DFT results

We ran PBEsol+DMFT on MnFeCo2Ni4 [P4mm] and found that its largest paramagnetic-state d-shell local moment at long times is 3.417 μ_B and its largest unscreened (instantaneous) d-shell local moment is 3.606 μ_B.
When the (11-20) surface of SrRh2O6 [P-31m] (film 10.4 angstroms in thickness) is calculated with PBEsol+DMFT, the largest paramagnetic-state d-shell local moment at long times is 0.456 μ_B, the largest unscreened (instantaneous) d-shell local moment is 1.492 μ_B and the quasiparticle mass renormalisation is 1.270.
When vanadium at the cobalt position in D019 MoCo3 (1 of 18 replaced) is calculated with PBEsol+DMFT, the largest paramagnetic-state d-shell local moment at long times is 0.649 μ_B and the largest unscreened (instantaneous) d-shell local moment is 1.922 μ_B.
We ran PBEsol+DMFT on Y6NiSi2 [P-62m] and found that its largest paramagnetic-state d-shell local moment at long times is 0.056 μ_B, its largest unscreened (instantaneous) d-shell local moment is 1.044 μ_B and its quasiparticle mass renormalisation is 1.028.
When Cu substituting for V in VSe [Cmcm] (1 in 16) is calculated with PBEsol+DMFT, the largest paramagnetic-state d-shell local moment at long times is 2.896 μ_B and the largest unscreened (instantaneous) d-shell local moment is 3.058 μ_B.
We ran PBEsol+DMFT on BaMn2PAs [I4mm] and found that its largest paramagnetic-state d-shell local moment at long times is 1.797 μ_B and its largest unscreened (instantaneous) d-shell local moment is 2.554 μ_B.
We ran PBEsol+DMFT on Ag2MnSnS4 [I-4] and found that its largest paramagnetic-state d-shell local moment at long times is 4.753 μ_B and its largest unscreened (instantaneous) d-shell local moment is 4.780 μ_B.
We ran PBEsol+DMFT on RuCoNi2 [R-3m] and found that its largest paramagnetic-state d-shell local moment at long times is 0.984 μ_B, its largest unscreened (instantaneous) d-shell local moment is 1.680 μ_B and its quasiparticle mass renormalisation is 2.296.
When Sr3MnN3 [Cmcm] is calculated with PBEsol+DMFT, the largest paramagnetic-state d-shell local moment at long times is 2.047 μ_B and the largest unscreened (instantaneous) d-shell local moment is 2.490 μ_B.
We ran PBEsol+DMFT on Bi_Te (site 3 of 3) in TiPt2Se3Te3 [P3m1] (1 of 12 replaced) and found that its largest paramagnetic-state d-shell local moment at long times is 0.377 μ_B and its largest unscreened (instantaneous) d-shell local moment is 1.491 μ_B.
When PdNiIn4 [Fmmm] is calculated with PBEsol+DMFT, the largest paramagnetic-state d-shell local moment at long times is 0.042 μ_B and the largest unscreened (instantaneous) d-shell local moment is 0.957 μ_B.
When FeCoAl2 [Fm-3m] is calculated with PBEsol+DMFT, the largest paramagnetic-state d-shell local moment at long times is 0.332 μ_B, the largest unscreened (instantaneous) d-shell local moment is 1.630 μ_B and the quasiparticle mass renormalisation is 1.431.